Computed values

r²SCAN+rVV10 gives amorphous Sb31S43Se26 (remark: a learned potential made the glass) a density of 4.211 g/cm³, a Young's modulus of 19.8 GPa, a mean bond length of 2.495 Å and a formation energy of -0.116 eV/atom.
r²SCAN gives amorphous Cu73La16Ni11 (remark: a learned potential made the glass) a density of 8.083 g/cm³, a mean bond length of 2.755 Å and a formation energy of -0.0561 eV/atom.
r²SCAN+rVV10 predicts that amorphous Si95Al5 oxynitride with 16% N (remark: a learned potential made the glass) has a density of 2.308 g/cm³, a Young's modulus of 80.4 GPa, a mean coordination of the cations of 3.96, a mean bond length of 1.651 Å and a formation energy of -2.58 eV/atom.
r²SCAN+rVV10 gives a-Si23.9B15.9O37.3N22.9 (remark: a learned potential made the glass) a density of 2.319 g/cm³, a Young's modulus of 89.7 GPa, a mean coordination of the cations of 3.58, a mean bond length of 1.588 Å and a formation energy of -2.02 eV/atom.
r²SCAN+rVV10 predicts that amorphous arsenic-tellurium-selenium (18 at.% As, 69 at.% Te and 13 at.% Se) (remark: a learned potential made the glass) has a density of 5.440 g/cm³, a Young's modulus of 17.8 GPa, a mean coordination of 2.33, a mean bond length of 2.706 Å and a formation energy of 0.0949 eV/atom.
r²SCAN+rVV10 gives a-Zn-Ge-W-Ga-O (cation ratio Zn:Ge:W:Ga = 39:28:20:13) (remark: a learned potential made the glass) a density of 5.341 g/cm³, a Young's modulus of 64.1 GPa, a mean coordination of the cations of 4.46, a mean bond length of 1.884 Å and a formation energy of -1.86 eV/atom.
r²SCAN+rVV10 gives a-Ti-Pb-O (cation ratio Ti:Pb = 64:36) (remark: a learned potential made the glass) a density of 5.863 g/cm³, a Young's modulus of 69.5 GPa, a mean coordination of the cations of 5.56, a mean bond length of 2.160 Å and a formation energy of -2.77 eV/atom.
r²SCAN+rVV10 predicts that amorphous Si19Ge10Te57S14 (remark: a learned potential made the glass) has a density of 4.424 g/cm³, a Young's modulus of 18.1 GPa, a mean coordination of 2.62, a mean bond length of 2.520 Å and a formation energy of -0.0903 eV/atom.
r²SCAN+rVV10 gives a-Zn-Si-W-O (cation ratio Zn:Si:W = 52:28:20) (remark: a learned potential made the glass) a density of 4.914 g/cm³, a Young's modulus of 61.3 GPa, a mean coordination of the cations of 4.36, a mean bond length of 1.856 Å and a formation energy of -2.21 eV/atom.
r²SCAN+rVV10 gives amorphous Ge/W-doped ZnO (13 cation % Ge and 10 cation % W) (remark: a learned potential made the glass) a density of 5.732 g/cm³, a Young's modulus of 80.7 GPa, a mean coordination of the cations of 4.39, a mean bond length of 1.945 Å and a formation energy of -1.73 eV/atom.
r²SCAN+rVV10 gives amorphous germanium-tellurium-selenium (30 at.% Ge, 36 at.% Te and 34 at.% Se) (remark: a learned potential made the glass) a density of 4.840 g/cm³, a Young's modulus of 18.7 GPa, a mean coordination of 2.63, a mean bond length of 2.525 Å and a formation energy of -0.0652 eV/atom.
r²SCAN+rVV10 predicts that amorphous germanium-tellurium-selenium (32 at.% Ge, 43 at.% Te and 25 at.% Se) (remark: a learned potential made the glass) has a density of 4.970 g/cm³, a Young's modulus of 19.9 GPa, a mean coordination of 2.67, a mean bond length of 2.558 Å and a formation energy of -0.0386 eV/atom.
r²SCAN+rVV10 predicts that a-Si26.4Sr15.5O37.8N20.3 (remark: a learned potential made the glass) has a density of 3.498 g/cm³, a Young's modulus of 83.4 GPa, a mean coordination of the cations of 5.01, a mean bond length of 2.154 Å and a formation energy of -2.45 eV/atom.
r²SCAN+rVV10 predicts that amorphous La41Ti29Ta21Hf9 oxide (remark: a learned potential made the glass) has a density of 6.400 g/cm³, a Young's modulus of 96.0 GPa, a mean coordination of the cations of 6.47, a mean bond length of 2.236 Å and a formation energy of -3.53 eV/atom.
r²SCAN+rVV10 gives a-Si-B-P-O (cation ratio Si:B:P = 59:31:10) (remark: a learned potential made the glass) a density of 2.123 g/cm³, a Young's modulus of 43.7 GPa, a mean coordination of the cations of 3.70, a mean bond length of 1.547 Å and a formation energy of -2.77 eV/atom.
a learned potential gives amorphous gallium-germanium-sulfur (15 at.% Ga, 25 at.% Ge and 60 at.% S) a density of 3.194 g/cm³, a number density of 40.19 atoms/nm³ and a mean coordination of 2.875.
r²SCAN predicts that iron-silicon-boron metallic glass (66 at.% Fe, 15 at.% Si and 19 at.% B) (remark: a learned potential made the glass) has a density of 6.803 g/cm³, a mean coordination of 11.9, a mean bond length of 2.459 Å and a formation energy of -0.0590 eV/atom.
r²SCAN gives copper-titanium-phosphorus metallic glass (64 at.% Cu, 13 at.% Ti and 23 at.% P) (remark: a learned potential made the glass) a density of 6.892 g/cm³, a mean bond length of 2.582 Å and a formation energy of -0.236 eV/atom.
r²SCAN+rVV10 gives amorphous B-doped SiO2 (21 cation % B) (remark: a learned potential made the glass) a density of 2.194 g/cm³, a Young's modulus of 52.7 GPa, a mean coordination of the cations of 3.77, a mean bond length of 1.578 Å and a formation energy of -2.88 eV/atom.
r²SCAN+rVV10 predicts that amorphous Al/B-doped SiO2 (13 cation % Al and 8 cation % B) (remark: a learned potential made the glass) has a density of 2.251 g/cm³, a Young's modulus of 65.0 GPa, a mean coordination of the cations of 3.91, a mean bond length of 1.618 Å and a formation energy of -2.94 eV/atom.
r²SCAN+rVV10 gives amorphous antimony-tellurium-sulfur (9 at.% Sb, 53 at.% Te and 38 at.% S) (remark: a learned potential made the glass) a density of 4.770 g/cm³, a Young's modulus of 18.9 GPa, a mean coordination of 2.24, a mean bond length of 2.594 Å and a formation energy of 0.0681 eV/atom.
r²SCAN+rVV10 predicts that a-Ti-Bi-La-O (cation ratio Ti:Bi:La = 61:22:17) (remark: a learned potential made the glass) has a density of 5.770 g/cm³, a Young's modulus of 101 GPa, a mean coordination of the cations of 6.06, a mean bond length of 2.164 Å and a formation energy of -3.04 eV/atom.
a learned potential predicts that amorphous gallium-arsenic-sulfur (15 at.% Ga, 44 at.% As and 41 at.% S) has a density of 3.680 g/cm³, a number density of 39.18 atoms/nm³ and a mean coordination of 2.83.
r²SCAN+rVV10 gives a-La-Ti-Zr-O (cation ratio La:Ti:Zr = 70:18:12) (remark: a learned potential made the glass) a density of 5.870 g/cm³, a Young's modulus of 89.1 GPa, a mean coordination of the cations of 6.48, a mean bond length of 2.364 Å and a formation energy of -3.67 eV/atom.
r²SCAN+rVV10 predicts that a-Si-Ca-Al-O (cation ratio Si:Ca:Al = 70:22:8) (remark: a learned potential made the glass) has a density of 2.529 g/cm³, a Young's modulus of 68.4 GPa, a mean coordination of the cations of 4.48, a mean bond length of 1.870 Å and a formation energy of -3.08 eV/atom.
r²SCAN predicts that cobalt-copper-zirconium-boron metallic glass (71 at.% Co, 7 at.% Cu, 7 at.% Zr and 15 at.% B) (remark: a learned potential made the glass) has a density of 8.286 g/cm³, a mean coordination of 12.1, a mean bond length of 2.485 Å and a formation energy of 0.0122 eV/atom.
r²SCAN+rVV10 gives a-Si36.6B6O8N49.4 (remark: a learned potential made the glass) a density of 2.907 g/cm³, a Young's modulus of 222 GPa, a mean coordination of the cations of 3.90, a mean bond length of 1.701 Å and a formation energy of -1.26 eV/atom.
r²SCAN+rVV10 gives a-Bi-Ta-Hf-O (cation ratio Bi:Ta:Hf = 50:41:9) (remark: a learned potential made the glass) a density of 8.408 g/cm³, a Young's modulus of 69.8 GPa, a mean coordination of the cations of 5.67, a mean bond length of 2.151 Å and a formation energy of -2.40 eV/atom.
r²SCAN+rVV10 predicts that a-Al-Si-Ti-O (cation ratio Al:Si:Ti = 63:32:5) (remark: a learned potential made the glass) has a density of 2.843 g/cm³, a Young's modulus of 107 GPa, a mean coordination of the cations of 4.36, a mean bond length of 1.756 Å and a formation energy of -3.09 eV/atom.
r²SCAN gives amorphous Fe58B20Co14W8 (remark: a learned potential made the glass) a density of 8.866 g/cm³, a mean coordination of 12.2, a mean bond length of 2.492 Å and a formation energy of 0.0764 eV/atom.
r²SCAN+rVV10 predicts that a-Nb-Al-La-O (cation ratio Nb:Al:La = 37:35:28) (remark: a learned potential made the glass) has a density of 4.854 g/cm³, a Young's modulus of 99.1 GPa, a mean coordination of the cations of 5.80, a mean bond length of 2.127 Å and a formation energy of -3.26 eV/atom.
r²SCAN+rVV10 gives amorphous silver-silicon-sulfur (15 at.% Ag, 27 at.% Si and 58 at.% S) (remark: a learned potential made the glass) a density of 3.136 g/cm³, a Young's modulus of 33.0 GPa, a mean coordination of 3.22, a mean bond length of 2.314 Å and a formation energy of -0.485 eV/atom.